Calculated properties

formula & symmetry & case & functional & remark & isotropic ⁶⁹Ga hyperfine coupling a [MHz] & axial ⁶⁹Ga hyperfine coupling b (A∥ = a + 2b) [MHz] \\
\hline
wurtzite GaN & P63mc & B on Ga's site next to Be on Ga's site, charge 0, spin 1/2, about Cs symmetry, nucleus: Ga with 4 N at 1.95 Å, 4.5 Å from the atom with the most spin, mean of 2 alike & r2SCAN on HSE06 geometries & the isotropic part lacks core polarization; in a test radical the isotropic part was over 25% off the all-electron value & -6.19 & 0.48 \\